First-principles data

HSE06 gives a 2D sheet of Si$_{2}$Te an ionization energy of 4.43 eV.